DFT results

When MgAgAs-type ErNiSb is calculated with PBEsol+U+SOC, the net magnetic moment is 0.95 μB/atom.
When Tl2SCl4Br2 in I4/mmm is calculated with hybrid DFT (HSE06), the density is 4.768 g/cm³, the mean distance to the nearest neighbour is 2.621 Å, the lattice constant a is 7.132 Å, the lattice constant c is 10.17 Å and the mean distance from the S site to its 6 nearest neighbours is 2.359 Å.
When ordered ZrNbAl<sub>0.5</sub>Ga<sub>0.5</sub> in #107 is calculated with DFT (r2SCAN), the density is 6.710 g/cm³, the mean distance to the nearest neighbour is 2.793 Å, the lattice constant a is 5.485 Å and the lattice constant c is 30.60 Å.
When Be3CdHg3S7 in R3m is calculated with DFT-PBEsol, the volume is 20.1 Å³/atom.
We ran rSCAN on ordered In<sub>0.5</sub>Al<sub>0.5</sub>Sb<sub>0.5</sub>As<sub>0.5</sub> in #160 (remark: doubtful: the gap is so narrow that the bands may be crossed or inverted) and found that its computed smallest direct gap is 0.065 eV.
When Rb<sub>3</sub>NbO<sub>4</sub> in #121 is calculated with hybrid DFT (HSE06), the formation energy is -2.23 eV/atom.
We ran DFT (LDA) on Ba4RhAu in C2/m and found that its volume is 39.4 Å³/atom.
When VMo<sub>3</sub> in #225 (at a pressure of 5 GPa) is calculated with DFT-PBEsol, the elastic constant C44 is 96.61 GPa, the Poisson's ratio (Hill average) is 0.316, the longitudinal speed of sound in a polycrystal is 6.731 km/s, the transverse speed of sound in a polycrystal is 3.489 km/s and the elastic Debye temperature is 477.6 K.
We ran hybrid DFT (HSE06) on Au<sub>4</sub>Pb in #87 (remark: doubtful: it relaxed to a cell whose proportions differ from the given one's by over 8%) and found that its lowest optical phonon at the zone centre (negative if imaginary) is 37.16 cm⁻¹.
We ran DFT (r2SCAN) on LiScZrCoCu<sub>2</sub>Al<sub>3</sub> in #6 and found that its density of states within about 0.2 eV of the Fermi level is 0.687 states/eV per atom, its shear modulus (Hill average) is 42.19 GPa, its Young's modulus (Hill average) is 110.7 GPa, its Poisson's ratio (Hill average) is 0.312, its longitudinal speed of sound in a polycrystal is 5.666 km/s and its transverse speed of sound in a polycrystal is 2.959 km/s.
We ran GAM on Ba<sub>4</sub>PbBr<sub>10</sub> in #87 and found that its formation energy is -1.99 eV/atom.
We ran hybrid DFT (HSE06) on SiSb<sub>4</sub>Te<sub>7</sub> in #164 and found that its computed band gap is 0.46 eV.
We ran hybrid DFT (HSE06) on Pt<sub>3</sub>AgIn<sub>2</sub> in #123 (remark: doubtful: it includes the strain energy of another functional's geometry) and found that its formation energy is -0.43 eV/atom.
We ran revM06 on SrPO<sub>3</sub> in #139 and found that its onset of strong absorption (10 per μm) is 5.591 eV, its reflectance at 589 nm is 12.63 %, its refractive index at 589 nm is 2.103, its extinction coefficient at 589 nm is 0.000, its refractive index at 193 nm is 2.074 and its extinction coefficient at 193 nm is 0.811.
When ordered Mg<sub>0.2</sub>Hg<sub>0.2</sub>Zn<sub>0.6</sub>Te in #44 is calculated with DFT (r2SCAN), the formation energy is -0.58 eV/atom.
When Nb<sub>2</sub>MoO<sub>8</sub> in #35 (at a pressure of 7.5 GPa) is calculated with GW (G0W0 from r²SCAN), the computed band gap is 2.46 eV.